First-principles data

At the r2SCAN level, a Ga atom (neighbours O at 1.81, 1.84, 1.87 and 1.91 Å; nearest metal Ga at 2.77 Å; 3.61 Å from the defect) at an O vacancy (charge +1; the missing O was bonded to 3 Ga; nearest metals Ga at 1.9 Å, Ga at 1.9 Å, Ga at 2.1 Å, Ga at 3.5 Å and Ga at 3.6 Å) in amorphous In-Ga-Zn-O (In:Ga:Zn = 1:3:2) (remark: a learned potential made the glass; this form is never the stable one in HSE06) shows a spin-up minus spin-down s-electron count in the atomic PAW sphere of 0.006 electrons, a p contribution to the atom's net spin in its projector augmented-wave (PAW) sphere of 0.006 electrons and a d-projected spin population within the atomic PAW sphere of 0.001 electrons.
According to HSE06 on r2SCAN geometries, an In atom (neighbours O at 2.11, 2.11, 2.18, 2.21 and 2.31 Å; nearest metal Zn at 3.07 Å; 1.97 Å from the defect) with the most spin in its sphere at an O vacancy (charge +1; the missing O was bonded to 3 In; nearest metals In at 2.0 Å, In at 2.1 Å, In at 2.3 Å, In at 3.3 Å and Ga at 3.6 Å) in amorphous In-Ga-Zn oxide (In:Ga:Zn = 3:1:1) (remark: a learned potential made the glass; it may ionize in a larger cell; this form is never the stable one in HSE06) has a spin-up minus spin-down s-electron count in the atomic PAW sphere of 0.049 electrons, a p contribution to the atom's net spin in its projector augmented-wave (PAW) sphere of 0.030 electrons and a d-projected spin population within the atomic PAW sphere of 0.011 electrons.
At the LAK on r2SCAN geometries level, a Zn atom (neighbours O at 2.01, 2.07 and 2.11 Å; H at 1.70 Å; nearest metal Zn at 2.61 Å; 1.7 Å from the defect) at an O vacancy holding one H (charge 0; as H on metal; the missing O was bonded to 4 Zn; nearest metals Zn at 1.7 Å, Zn at 2.1 Å, Zn at 2.2 Å, Zn at 2.7 Å and Ga at 3.2 Å) in amorphous Ga-Zn oxide (Ga:Zn = 1:5) (remark: a learned potential made the glass; it may ionize in a larger cell; this form is never the stable one in HSE06) shows a spin-up minus spin-down s-electron count in the atomic PAW sphere of 0.023 electrons, a p contribution to the atom's net spin in its projector augmented-wave (PAW) sphere of 0.027 electrons and a d-projected spin population within the atomic PAW sphere of 0.009 electrons.
According to r2SCAN, an O atom (neighbours Ga at 1.81 Å (which has 4 O), Ga at 1.84 Å (4 O), In at 2.45 Å (5 O); 2.97 Å from the defect) at an O vacancy (charge +1; the missing O was bonded to 2 In and 2 Ga; nearest metals In at 2.0 Å, In at 2.4 Å, Ga at 2.4 Å, Ga at 2.7 Å and Zn at 3.1 Å) in amorphous In-Ga-Zn-O (In:Ga:Zn = 2:3:1) (remark: a learned potential made the glass; it may ionize in a larger cell; this form is never the stable one in HSE06) has a spin-up minus spin-down s-electron count in the atomic PAW sphere of 0.006 electrons and a p contribution to the atom's net spin in its projector augmented-wave (PAW) sphere of 0.035 electrons.
At the HSE06 on r2SCAN geometries level, an O atom (neighbours Ga at 1.84 Å (which has 4 O), In at 2.17 Å (6 O), In at 2.21 Å (4 O); 2.61 Å from the defect) at an O vacancy (charge +1; the missing O was bonded to 3 In and 1 Ga; nearest metals In at 2.0 Å, In at 2.1 Å, In at 2.4 Å, Ga at 2.4 Å and Ga at 2.9 Å) in InGaZnO<sub>4</sub> (amorphous) (remark: a learned potential made the glass; this form is never the stable one in HSE06) shows a spin-up minus spin-down s-electron count in the atomic PAW sphere of 0.007 electrons and a p contribution to the atom's net spin in its projector augmented-wave (PAW) sphere of 0.050 electrons.
At the r2SCAN level, an O atom (neighbours Ga at 1.87 Å (which has 3 O), Ga at 1.90 Å (5 O), Zn at 1.99 Å (5 O), Zn at 2.44 Å (4 O); 2.66 Å from the defect) at an O vacancy (charge +1; the missing O was bonded to 1 Ga and 2 Zn; nearest metals Ga at 1.5 Å, Zn at 2.1 Å, Zn at 2.2 Å, Ga at 2.9 Å and Ga at 3.2 Å) in amorphous Ga-Zn oxide (Ga:Zn = 1:1) (remark: a learned potential made the glass; this form is never the stable one in HSE06) shows a spin-up minus spin-down s-electron count in the atomic PAW sphere of 0.009 electrons and a p contribution to the atom's net spin in its projector augmented-wave (PAW) sphere of 0.089 electrons.
At the r2SCAN level, an H atom (neighbours Ga at 1.58 Å (which has 3 O), In at 2.29 Å (5 O); nearest O at 2.75 and 2.84 Å) at an O vacancy holding one H (charge 0; as H on metal; the missing O was bonded to 2 In and 1 Ga; nearest metals Ga at 1.8 Å, In at 2.3 Å, In at 2.6 Å, In at 3.7 Å and In at 3.7 Å) in amorphous In-Ga-O with In:Ga = 1:1 (remark: a learned potential made the glass; it may ionize in a larger cell; this form is never the stable one in HSE06) shows a spin-up minus spin-down s-electron count in the atomic PAW sphere of 0.004 electrons.
According to LAK on r2SCAN geometries, an In atom (neighbours O at 2.05, 2.09 and 2.22 Å; nearest metal Zn at 3.09 Å; 2.04 Å from the defect) with the most spin in its sphere at an O vacancy (charge +1; the missing O was bonded to 1 In and 3 Zn; nearest metals In at 2.0 Å, Zn at 2.4 Å, Zn at 2.5 Å, Zn at 2.7 Å and Zn at 3.7 Å) in amorphous In-Ga-Zn oxide (In:Ga:Zn = 5:1:6) (remark: a learned potential made the glass; this form is never the stable one in HSE06) has a spin-up minus spin-down s-electron count in the atomic PAW sphere of 0.157 electrons, a p contribution to the atom's net spin in its projector augmented-wave (PAW) sphere of 0.114 electrons and a d-projected spin population within the atomic PAW sphere of -0.009 electrons.
At the r2SCAN level, a Ga atom (neighbours O at 1.86, 1.87, 1.88 and 1.92 Å; nearest metal Ga at 2.87 Å; 2.36 Å from the defect) at an O vacancy holding two H (charge +1; as one H on metal and a hydroxyl; the missing O was bonded to 3 Ga; nearest metals Ga at 2.0 Å, Ga at 2.2 Å, Ga at 2.6 Å, Ga at 2.7 Å and Ga at 2.9 Å) in Ga<sub>2</sub>O<sub>3</sub> (amorphous) (remark: a learned potential made the glass; this form is never the stable one in HSE06) shows a spin-up minus spin-down s-electron count in the atomic PAW sphere of 0.011 electrons, a p contribution to the atom's net spin in its projector augmented-wave (PAW) sphere of 0.010 electrons and a d-projected spin population within the atomic PAW sphere of 0.007 electrons.
According to HSE06 on r2SCAN geometries, a Ga atom (neighbours O at 1.85, 1.88, 1.91 and 1.97 Å; nearest metal Ga at 3.08 Å; 3.93 Å from the defect) at an O vacancy (charge +1; the missing O was bonded to 3 Ga; nearest metals Ga at 1.6 Å, Ga at 1.8 Å, Ga at 1.9 Å, Ga at 3.3 Å and Zn at 3.5 Å) in amorphous Ga-Zn-O with Ga:Zn = 2:1 (remark: a learned potential made the glass; it may ionize in a larger cell; this form is never the stable one in HSE06) has a spin-up minus spin-down s-electron count in the atomic PAW sphere of 0.011 electrons, a p contribution to the atom's net spin in its projector augmented-wave (PAW) sphere of 0.006 electrons and a d-projected spin population within the atomic PAW sphere of 0.000 electrons.
At the LAK on r2SCAN geometries level, an O atom (neighbours Ga at 1.85 Å (which has 4 O), Zn at 1.97 Å (4 O), Zn at 2.05 Å (4 O), Zn at 2.24 Å (4 O); H at 1.86 Å; 1.87 Å from the defect) at interstitial H (charge 0; as H on metal; nearest metals Zn at 1.8 Å, Zn at 2.3 Å, Zn at 2.3 Å, Ga at 2.3 Å and Ga at 2.5 Å) in amorphous In-Ga-Zn-O (In:Ga:Zn = 4:1:1) (remark: a learned potential made the glass; the structure isn't a minimum in HSE06; this form is never the stable one in HSE06) shows a spin-up minus spin-down s-electron count in the atomic PAW sphere of 0.009 electrons and a p contribution to the atom's net spin in its projector augmented-wave (PAW) sphere of 0.183 electrons.
At the r2SCAN level, an O atom (neighbours Ga at 1.94 Å (which has 4 O), Zn at 1.94 Å (4 O), Zn at 2.03 Å (4 O); 2.32 Å from the defect) at interstitial H (charge 0; as H on metal; nearest metals Zn at 1.8 Å, Zn at 1.8 Å, Ga at 2.5 Å, Zn at 2.9 Å and Zn at 3.0 Å) in amorphous In-Ga-Zn-O (In:Ga:Zn = 1:1:2) (remark: a learned potential made the glass; the structure isn't a minimum in HSE06; this form is never the stable one in HSE06) shows a spin-up minus spin-down s-electron count in the atomic PAW sphere of 0.004 electrons and a p contribution to the atom's net spin in its projector augmented-wave (PAW) sphere of 0.136 electrons.